| Formula | System | Method | Remark | Result |
|---|---|---|---|---|
| surface scission of the Co–CH3N(CH3)CH2CHN(CH3)CH3 bond, Co(CH3N(CH3)CH2CHN(CH3)CH3)* → Co* + CH3N(CH3)CH2CHN(CH3)CH3*, on CoSi2(110) with mixed Co/Si termination | - | rev-vdW-DF2 | this method missed its lab check | reaction barrier measured from the adsorbed reactant 0.26 eV |
| dissociation of adsorbed Si2Cl6 into adsorbed SiCl2SiCl3 and adsorbed Cl on the Si-terminated (011) surface of IrSi (b < a < c setting) precovered with 19.1 Ir per nm² | A = 1.57 nm² | rev-vdW-DF2 | this method missed its lab check on clean surfaces' barriers; the surface itself rearranges; the saddle is mainly another motion than the bond's breaking | reaction barrier measured from the adsorbed reactant 0.13 eV; apparent activation energy relative to the gas-phase reactant -0.73 eV |
| reaction Ti(N(CH3)2)3(Cp)* → Ti(N(CH3)2)2(Cp)* + N(CH3)2* on Si-terminated C54-TiSi2(111) precovered with 7.7 CH3 per nm² | A = 1.82 nm² | rev-vdW-DF2 | this method missed its lab check on clean surfaces' barriers; the surface itself rearranges; an adsorbed state may be short-lived; the barrier may be too high, as the path starts above the reactants' lowest state; the layer rearranges into a higher form than its reference, and a lower one may exist | reaction barrier measured from the adsorbed reactant 2.18 eV |
| N2O(ads) → N2(ads) + O(ads) on acetylacetonate-covered Rh(111) (1.9 ligands/nm²) | 1.57 nm² cell, acac: acetylacetonate | rev-vdW-DF2 | this method missed its lab check on clean surfaces' barriers | reaction barrier measured from the adsorbed reactant 0.09 eV; reverse activation energy relative to the separately adsorbed products 2.58 eV; apparent activation energy relative to the gas-phase reactant -0.55 eV |
| H loss from SiH3N(CH3)2* to give SiH2N(CH3)2* and H* on the Si-terminated (110) facet of Mo3Si already carrying 17.7 Mo adatoms per nm² | A = 1.35 nm² | r2SCAN+rVV10//rev-vdW-DF2 | the same calculation in rev-vdW-DF2 missed its lab check on clean surfaces' barriers; it may split as it lands; the saddle is mainly another motion than the bond's breaking | reaction barrier measured from the adsorbed reactant 0.36 eV |
| reaction Mo((CH3)3CN)2(N(CH3)2)2* → Mo((CH3)3CN)(N(CH3)2)2* + (CH3)3CN* on Si-terminated tetragonal MoSi2(112) precovered with 19.4 Mo per nm² | A = 1.65 nm² | rev-vdW-DF2 | this method missed its lab check on clean surfaces' barriers; an adsorbed state may be short-lived; only an estimate, as no saddle converged | reaction barrier measured from the adsorbed reactant 0.31 eV |
| elementary step Ta(CH3)(NH)Cl2(ad) → Ta(NH)Cl2(ad) + CH3(ad) on ε-TaN(10-11) terminated by N atoms | - | r2SCAN+rVV10//rev-vdW-DF2 | the same calculation in rev-vdW-DF2 missed its lab check; the barrier may be far too high, as the path may not begin at the reactant's lowest pose; DFT didn't follow the whole path | reaction barrier measured from the adsorbed reactant 0.69 eV |
| the reaction SiBrCl2* → SiCl2* + Br* on Sc/Si-terminated ScSi(010) (axes c < a < b) | - | r2SCAN+rVV10//rev-vdW-DF2 | the same calculation in rev-vdW-DF2 missed its lab check | reaction barrier measured from the adsorbed reactant 0.09 eV |
| surface reaction CCHCHCHC(ads) → CCHCHCC(ads) + H(ads) on IrAl(110) (Al/Ir termination, Al precoverage 15.6 nm⁻²) | A = 1.02 nm² | optB88-vdW//rev-vdW-DF2 | the same calculation in rev-vdW-DF2 missed its lab check on clean surfaces' barriers; the surface itself rearranges | reaction barrier measured from the adsorbed reactant 1.95 eV; reverse activation energy relative to the separately adsorbed products 1.24 eV; change in transition-state energy from the clean surface, with both energies relative to the gas -0.09 eV |
| reaction MoH2Cp2* → MoH2(cyclo[CCHCHCHCH])(Cp)* + H* on Mo(321) precovered with 10.8 NH per nm² | A = 1.67 nm² | RPBE//rev-vdW-DF2 | a pose with a barely broken bond is lower; an adsorbed state may be short-lived; the reactant is unbound in this method, so this means little | reaction barrier measured from the adsorbed reactant 3.00 eV |
| reaction Ru(dmpd)2* → Ru(dmpd)* + dmpd* on Ru(10-15) precovered with 5.9 O per nm² | 1.69 nm² cell, dmpd: 2,4-dimethylpentadienyl | RPBE//rev-vdW-DF2 | the layer rearranges into a higher form than its reference, and a lower one may exist; the search may have missed a lower arrangement of the layer; only an estimate, as no saddle converged; DFT didn't follow the whole path; the reactant is unbound in this method, so this means little; the top lies below the separated reactants or products | reaction barrier measured from the adsorbed reactant -0.05 eV |
| CHCCHCHCHC* dissociation into CHCCH* and CHCHC* on the N/Ti-terminated TiN(100) surface | - | r2SCAN+rVV10//rev-vdW-DF2 | the same calculation in rev-vdW-DF2 missed its lab check | reaction barrier measured from the adsorbed reactant 1.49 eV |
| reaction Al(N(CH3)2)3Cl* → Al(N(CH3)2)3* + Cl* on Al/Cu-terminated θ-CuAl2(101) | - | rev-vdW-DF2 | this method missed its lab check; the surface itself rearranges | reaction barrier measured from the adsorbed reactant 0.82 eV |
| breakdown of CH3N(C)CH(O)CHN(C)CH3 already adsorbed on cobalt (0001) into CH3N(C)CHCHO* and CH3NC* | - | optB88-vdW//rev-vdW-DF2 | the same calculation in rev-vdW-DF2 missed its lab check | reaction barrier measured from the adsorbed reactant 0.35 eV |
| decomposition of adsorbed Ni(CH3NC(CH3)NCH2) to an adsorbed Ni atom and adsorbed CH3NC(CH3)NCH2 on the Al-terminated (100) surface of NiAl | - | optB88-vdW//rev-vdW-DF2 | the same calculation in rev-vdW-DF2 missed its lab check; the saddle has no imaginary mode on a rigid slab; an earlier saddle may be higher | reaction barrier measured from the adsorbed reactant 0.82 eV |
| the reaction BH2OC(CH3)(CHC(CH3)(O))* → BHOC(CH3)(CHC(CH3)(O))* + H* on Ir(111) | - | rev-vdW-DF2 | this method missed its lab check; a lower, chelated state may have been missed; the barrier may be far too high, as the path may not begin at the reactant's lowest pose; an earlier saddle may be higher | reaction barrier measured from the adsorbed reactant 0.33 eV |
| the reaction SiHCl3* → SiCl3* + H* on Ni/Si-terminated NiSi(111) precovered with 1.9 (Cp) per nm² | 1.54 nm² cell | optB88-vdW//rev-vdW-DF2 | the same calculation in rev-vdW-DF2 missed its lab check on clean surfaces' barriers; the saddle is mainly another motion than the bond's breaking | reaction barrier measured from the adsorbed reactant 0.27 eV; apparent activation energy relative to the gas-phase reactant -0.40 eV |
| the reaction TiCpCl3* → TiCl3* + (Cp)* on Al-terminated γ-TiAl(110) precovered with 19.0 Ti per nm² | 1.37 nm² cell | optB88-vdW//rev-vdW-DF2 | the same calculation in rev-vdW-DF2 missed its lab check on clean surfaces' barriers; the surface itself rearranges; the layer rearranges into a lower form than its reference; an adsorbed state may be short-lived; it may split as it lands; the barrier may be far too high, as the path may not begin at the reactant's lowest pose; the path may rise further; only an estimate, as no saddle converged | reaction barrier measured from the adsorbed reactant 0.75 eV |
| surface reaction Mo(C6H6)2_ads → Mo(C6H6)_ads + C6H6_ads on Mo5Si3(110), Si termination | - | optB88-vdW//rev-vdW-DF2 | the same calculation in rev-vdW-DF2 missed its lab check; the path may rise further; only an estimate, as no saddle converged | reaction barrier measured from the adsorbed reactant 2.28 eV; apparent activation energy relative to the gas-phase reactant 1.08 eV |
| COH* decomposition to OH* + C* on Si-terminated ZrSi2 (021) (axes ordered c < a < b) | - | r2SCAN+rVV10//rev-vdW-DF2 | the same calculation in rev-vdW-DF2 missed its lab check | reaction barrier measured from the adsorbed reactant 0.38 eV |
| reaction Al(CH3)2ClI* → Al(CH3)2Cl* + I* on Al-terminated D023-ZrAl3(110) | - | RPBE//rev-vdW-DF2 | the saddle is mainly another motion than the bond's breaking | reaction barrier measured from the adsorbed reactant 0.57 eV |
| reaction Ru(tmm)(CO)3* → Ru(CO)3* + tmm* on Al-terminated RuAl(100) precovered with 6.2 CH3 per nm² | 1.61 nm² cell, tmm: trimethylenemethane | optB88-vdW//rev-vdW-DF2 | the same calculation in rev-vdW-DF2 missed its lab check on clean surfaces' barriers; a lower path may have been missed; DFT didn't follow the whole path; the saddle is mainly another motion than the bond's breaking | reaction barrier measured from the adsorbed reactant 1.52 eV; apparent activation energy relative to the gas-phase reactant 0.69 eV |
| Si3H8(ad) → SiH3SiHSiH3(ad) + H(ad) on Co/Si-terminated CoSi(100) precovered with CH2CHCH2 at 3.4 × 10¹⁴ cm⁻² | A = 1.17 nm² | r2SCAN+rVV10//rev-vdW-DF2 | the same calculation in rev-vdW-DF2 missed its lab check on clean surfaces' barriers; the layer rearranges into a higher form than its reference, and a lower one may exist; it may split as it lands; the slab's lower magnetic state isn't used | reaction barrier measured from the adsorbed reactant 0.42 eV |
| F loss from NbF5* to give NbF4* and F* on the Si-terminated (10-12) facet of NbSi2 already carrying 9.8 H adatoms per nm² | A = 1.53 nm² | r2SCAN+rVV10//rev-vdW-DF2 | the same calculation in rev-vdW-DF2 missed its lab check on clean surfaces' barriers; it may split as it lands; the layer rearranges into a higher form than its reference, and a lower one may exist | reaction barrier measured from the adsorbed reactant 0.39 eV |
| the reaction CHCHCHCH* → CHCHCCH* + H* on Hf/N-terminated HfN(100) | - | r2SCAN+rVV10//rev-vdW-DF2 | the same calculation in rev-vdW-DF2 missed its lab check | reaction barrier measured from the adsorbed reactant 1.31 eV |